Within transition-state theory on rev-vdW-DF2//r2SCAN+rVV10 (no better than guessing on published processes), the initial uptake of bis(ethylcyclopentadienyl)ruthenium after the inhibitor hexamethyldisilazane (100 Pa; a layer with a one-molecule gap in each cell wherever it stays, which leaves SiOCH with none) on pristine Cu(111) against a methylated amorphous SiO₂ model of SiOCH bearing 2.8 Si-CH₃ and 1.4 OH groups per nm² (precursor pressure of 10 Pa) (remark: this method missed its lab check on sticking probabilities; first steps on ideal surfaces, not a film's selectivity; one patch of a glass that a learned potential made; the limits are for a further step that takes 1 s or no time; the slab may have a lower form; this approach missed its lab check on selectivity; uptake on Cu(111) may be too high; uptake on SiOCH may be too high) is found to have a lower bound on the uptake rate on Cu(111) relative to that on SiOCH at 150 °C, as log10 of 12.1, a lower bound on the uptake rate on Cu(111) relative to that on SiOCH at 250 °C, as log10 of 11.2, a lower bound on the uptake rate on Cu(111) relative to that on SiOCH at 350 °C, as log10 of 8.9, a maximum log10 ratio of uptake rates, Cu(111) over SiOCH, at 150 °C (upper bound) of 17.2, a maximum log10 ratio of uptake rates, Cu(111) over SiOCH, at 250 °C (upper bound) of 13.0 and a maximum log10 ratio of uptake rates, Cu(111) over SiOCH, at 350 °C (upper bound) of 10.4.